First-principles data

RbBi2 [I41/amd]; PET-MAD-S 1.6 (machine-learned potential) (remark: doubtful); volume: 36.9 A^3/atom
cubic Mo6NiRh [Pm-3, no. 200]; SevenNet-0 (machine-learned potential); volume: 15.3 A^3/atom